Computed values

Q: What does r2SCAN give for an O atom (bonded to 1 In and 2 Ga; 3.51 Å from the defect) at an O vacancy holding one H (charge -1; as H on metal; the missing O was bonded to 1 In, 1 Ga and 1 Zn; nearest metals Zn at 1.5 Å, Ga at 2.0 Å, In at 2.8 Å, In at 3.2 Å and Ga at 3.3 Å) in amorphous InGaZnO4 (cooled at 270 K/ps) (remark: not checked against measurements; a learned potential made the glass; it may ionize in a larger cell; metals trap two of the electrons, and in HSE06 such forms are almost never as stable as charge +1; without the cell's charged background, about 0.2 eV higher per unit of positive charge; with the core hole its sign may differ)?
A: The O 1s binding energy shift without final-state effects, relative to the O average in the defect-free film is 0.04 eV and the change in the atom's initial-state O 1s binding energy on introducing the defect is 0.04 eV.

Task: estimate the r2SCAN+rVV10 result for the reaction B-N + NH3 → B-NH2 + H-N of one molecule with one B-N bond in Si28B24N54C8H10 model of amorphous SiBCN with 8 at.% hydrogen (at one 1.44 Å bond picked as typical, with the attacked B bonded to 2 N and 1 C, and the leaving N to 2 B and 1 Si at angles of 98° and 129° to the bond, with the molecule beside it, before it reacts) (remark: the glass is a bond-switching model).
Answer: distance between the attacked B and the leaving N 1.53 angstrom, distance between the attacked B and the N of the molecule 1.58 angstrom, d(N_molecule–H_transferred) 1.02 angstrom and d(N_leaving–H_transferred) 2.43 angstrom

Q: What does PBEsol give for polar orthorhombic (Pca21) ZrO2 with Gd on 6.25% of the cation sites and compensating vacancies on 1.56% of the O sites (clamped to the polar phase's (001) plane at -3% biaxial strain, in its own lowest orientation, one quasi-random Zr30Gd2O63 cell) (remark: not checked against measurements)?
A: The film energy relative to the polar orthorhombic phase (Pca2_1) film is -55.1 meV per formula unit.

Q: What does r2SCAN+rVV10//rev-vdW-DF2 give for ScCl (scandium monochloride) [#166] (remark: not checked against measurements; open d shells are described poorly without a U; counts from a magnetic state of an element, which rev-vdW-DF2 finds nonmagnetic)?
A: The harmonic-phonon reaction free energy for formation from solid Sc and Cl2 gas (200 °C, 1 bar) is -1.541 eV per atom, the harmonic-phonon reaction free energy for formation from solid Sc and Cl2 gas (300 °C, 1 bar) is -1.502 eV per atom and the harmonic-phonon reaction free energy for formation from solid Sc and Cl2 gas (400 °C, 1 bar) is -1.463 eV per atom.